First-principles data

## the reaction HCOOH* → CHOH* + O* on Ru(10-15) precovered with 1.8 (Cp) per nm², 1.69 nm² cell
rev-vdW-DF2 results
remark: this method missed its lab check on clean surfaces' barriers
reaction barrier measured from the adsorbed reactant: 0.75 eV
reverse activation barrier from the separately adsorbed products: 1.65 eV

## bond-breaking step H$_2$O* → OH* + hydrogen adatom on rhodium (211) with a preadsorbed CH$_2$CHCH$_2$ density of 2.8 nm⁻², surface cell area 1.07 nm²
optB88-vdW//rev-vdW-DF2 results
remark: the same calculation in rev-vdW-DF2 missed its lab check on clean surfaces' barriers
reaction barrier measured from the adsorbed reactant: 0.73 eV
reverse activation barrier from the separately adsorbed products: 0.95 eV
E$_{TS}$(covered) − E$_{TS}$(clean), both relative to the gas phase: 0.21 eV

## reaction MoH2(EtCp)2* → MoH(EtCp)2* + H* on Mo(110) precovered with 9.1 O per nm², surface cell area 1.75 nm²
optB88-vdW//rev-vdW-DF2 results
remark: the same calculation in rev-vdW-DF2 missed its lab check on clean surfaces' barriers; an adsorbate's ring lies on the surface, and has nearly left its metal
reaction barrier measured from the adsorbed reactant: 0.27 eV